Calculated properties

1. monolayer MoS2 with 11.5 O per nm² added, recoil ejection of SO2 from the surface, kick along the outward normal to the group SO2 as a whole, which has 2 S-O bonds to the surface and whose S lies 3.55 Å below the highest atom, 1.40 nm² cell at 0 K, one trajectory after a recoil of 2.747 eV, the departing fragment being the kicked atoms with any ligands that hung on them, less any that have broken away: r²SCAN molecular dynamics (remark: may be off, as the trajectory didn't conserve energy well) peak force opposing the fragment's departure 3.09 eV/Å, rise of the departing fragment at the greatest force 0.45 angstrom
2. monoclinic HfO2(-111) after fluorination to a coverage of 18.3 F/nm², recoil ejection of HfF from the surface, kick along the outward normal to the group HfF as a whole, which has 4 Hf-O and 4 Hf-F bonds to the surface and whose Hf lies 2.02 Å below the highest atom, 1.31 nm² cell at 0 K, one trajectory after a recoil of 12.42 eV, the departing fragment being the kicked atoms with any ligands that hung on them, less any that have broken away: r²SCAN molecular dynamics (remark: may be off, as the trajectory didn't conserve energy well) peak force opposing the fragment's departure 4.61 eV/Å, rise of the departing fragment at the greatest force 2.59 angstrom